{"compound": "interstitial B at the L1_2 Al3Sc Σ5 (310)[001] symmetric tilt grain boundary", "system": "solute concentration per unit boundary area: 0.95 nm⁻²", "method": "r²SCAN", "remark": "not checked against measurements", "E_seg (best site, relative to the matching site in bulk Al3Sc, negative if bound) [eV]": -1.05}